Computed values

When a neutral In vacancy defect (Vac_In) in tetragonal In2PAs (P-4m2) (periodic cell with 32 atoms) is calculated with hybrid DFT (HSE06), the largest single-site spin moment (m_max) is 0.231 Bohr magnetons.
We ran revPBE+U on rhombohedral MgNiO2 (R-3m) and found that its largest single-site spin moment (m_max) is 1.787 Bohr magnetons.